First-principles data

formula	space group	case	functional	remark	top optical phonon [cm-1]
triclinic C3H6N8	P-1, triclinic	at 0.5 GPa	r²SCAN+D3(BJ)	without LO-TO splitting	3525
monoclinic ordered InP0.6As0.4	C2, monoclinic	-	PBEsol	without LO-TO splitting	326
cubic RbKNaAgF6	F-43m, cubic	-	PBEsol	without LO-TO splitting	470
orthorhombic Zn2GaSn	Pmma, orthorhombic	-	PBEsol	without LO-TO splitting	160
monoclinic Ba2MoAgO6	C2/m, monoclinic	-	MACE-MPA-0 (machine-learned potential)	without LO-TO splitting	697
WPt2Co	Cmcm	-	MACE-MPA-0 (machine-learned potential)	without LO-TO splitting	207
monoclinic AuCu2Al	P21/m, monoclinic	-	PET-OMAD-S (machine-learned potential)	without LO-TO splitting	290
SrMgS2O8	R-3	-	PBEsol	without LO-TO splitting	1129
tetragonal La2PdAl	P4/mmm, tetragonal	-	PBEsol	without LO-TO splitting	259
hexagonal PdTe	-	-	HSE06	without LO-TO splitting	174
trigonal BaSb2O6	P-31m, trigonal	on the lattice of PbSb2O6	PBEsol	without LO-TO splitting	675
tetragonal ordered RbK0.25Na0.25Li0.5Te	I-42m, tetragonal	-	PBEsol	without LO-TO splitting	239